TASK run on an O vacancy near the interface of amorphous La2O3 on amorphous HfO2, 1.3 Å into the amorphous HfO2 from interface 1, at a site bonded to 3 Hf + 1 La (remark: one site in one model; a metastable level in HSE06; a nearby site is lower; a lower state of another sort isn't counted; includes a wider rearrangement of the stack; the same calculation in HSE06 missed its lab check) finished: transition level above valence band of amorphous La2O3 (+1/0) = 2.70 eV
DFT (r2SCAN) run on interstitial H near the a-La2O3/a-SiO2 interface, 1.8 Å into the amorphous La2O3 from interface 2, bonded to 1 O at charge +1, bonded to 3 La at charge -1 (remark: one site in one model; includes a wider rearrangement of the stack; not converged with the cell's size; the same calculation in HSE06 missed its lab check) finished: transition level above valence band of amorphous La2O3 (+1/-1) = 2.22 eV